First-principles data

monoclinic Fe14O19(OH)4 in C2, monoclinic by r2SCAN+U+rVV10 => mean atomic volume 10 A^3/atom
hexagonal Mn4CoIr3 in P6_3/mmc, hexagonal by r²SCAN => total magnetic moment per atom 0.0 μB/atom
orthorhombic Nb11B2N5 in Pmn2_1, orthorhombic, (120) slab by PBEsol => surface energy 2.8 J m-2
orthorhombic HfTi2N4 in Cmcm, orthorhombic by r²SCAN => total magnetic moment per atom 0.0 μB/atom
orthorhombic MgBeSe2 in Pmn2_1, orthorhombic by r2SCAN+rVV10 => heat of formation -1.2 eV/atom
monoclinic FeNi2Bi in C2/m, monoclinic by r2SCAN+rVV10 => density ρ 9.34 g/cm^3, formation energy with respect to competing phases 55 meV per atom, cohesive energy per atom 4.36 eV/atom, density of states at the Fermi level 0.55 per eV per atom
Cu4FeGaRh4O11 in P3m1 by r2SCAN+U => heat of formation -1.1 eV/atom
orthorhombic MnAl2Sn in Cmcm, orthorhombic by r²SCAN => total magnetic moment per atom 0.0 μB/atom
monoclinic Sr4ON2 in P2_1/c, monoclinic by r²SCAN => mean atomic volume 21 A^3/atom
trigonal CuAgC in P-3, trigonal by r²SCAN => density ρ 7.86 g/cm^3, formation energy with respect to competing phases 54 meV per atom, cohesive energy per atom 4.74 eV/atom, density of states at the Fermi level 0.19 per eV per atom
tetragonal Bi2SnO4 in P4mm, tetragonal by r2SCAN+rVV10 => density ρ 8.20 g/cm^3, formation energy with respect to competing phases 239 meV per atom, cohesive energy per atom 4.11 eV/atom
monoclinic Fe2PdS4 in P2_1/c, monoclinic by r2SCAN+rVV10 => heat of formation -0.4 eV/atom
monoclinic Ti2AuZnSb3 in P2_1/m, monoclinic by r2SCAN+rVV10 => total magnetic moment per atom 0.0 μB/atom
Ge2WSe7 in Pc by r²SCAN => total magnetic moment per atom 0.0 μB/atom
V2MoSe6 in P63/mmc by vdW-DF-cx (remark: the magnetic order is undecided) => maximum local magnetic moment 0.79 μB, saturation magnetic polarisation Js 0.11 T, abs(P(EF)) 33 %, E(lowest non-FM order) − E(FM) 0.0 meV per magnetic atom
hexagonal CsLiMgCl4 in P6_3, hexagonal by r²SCAN => total magnetic moment per atom 0.0 μB/atom